TaS2H [R3m] by rev-vdW-DF2 -> enthalpy of formation -1.00 eV atom⁻¹
CdK<sub>2</sub>S<sub>3</sub>SeSn [Cm] by HSE06 -> enthalpy of formation -0.91 eV atom⁻¹
AlAs<sub>4</sub>GaIn<sub>4</sub>P<sub>2</sub> [Cm] by PBEsol+D3 (remark: doubtful: it includes the strain energy of another functional's geometry) -> enthalpy of formation -0.24 eV atom⁻¹
Ir<sub>2</sub>PtTi<sub>3</sub> [P4/mmm] by revTPSS -> enthalpy of formation -0.85 eV atom⁻¹
NaIn2GaCl4 [P2/m] by MACE-MPA-0 (machine-learned potential) -> enthalpy of formation -1.12 eV atom⁻¹
LiSbSr [P4/nmm] by LDA -> enthalpy of formation -1.02 eV atom⁻¹
B<sub>2</sub>LaNRh<sub>2</sub> [I4/mmm] by MACE-MPA-0 (machine-learned potential) -> enthalpy of formation -1.02 eV atom⁻¹
AgI<sub>2</sub>Rb<sub>3</sub> [Immm] by LDA -> enthalpy of formation -1.05 eV atom⁻¹
La5AuS8 [I-4] by PET-OMat-S+D3(BJ) (machine-learned potential) -> enthalpy of formation -2.05 eV atom⁻¹
Sc3AsS2Se4 [Cm] by rVV10 -> enthalpy of formation -1.40 eV atom⁻¹
Ag<sub>2</sub>BaCaP<sub>2</sub> [P-3m1] by PET-OMAD-S (machine-learned potential) -> enthalpy of formation -0.77 eV atom⁻¹
TaNb3Sn2 [Amm2] by optB86b-vdW (remark: doubtful: it includes the strain energy of another functional's geometry) -> enthalpy of formation -0.15 eV atom⁻¹
MgRhRuZr [P4mm] by PBEsol -> enthalpy of formation -0.52 eV atom⁻¹
HfS<sub>3</sub>SeTi [P3m1] by r2SCAN+rVV10 -> enthalpy of formation -1.66 eV atom⁻¹
Hf<sub>5</sub>Zn [P-62m] by r2SCAN+SOC -> enthalpy of formation 0.01 eV atom⁻¹
ScZrN [P-6m2] by PET-MAD-S 1.6 (machine-learned potential) -> enthalpy of formation -1.40 eV atom⁻¹